Calculated properties

Li2Ba4MgIrO6F6 [I4/mmm]; r2SCAN+rVV10; atomic volume 12.9 Å^3/atom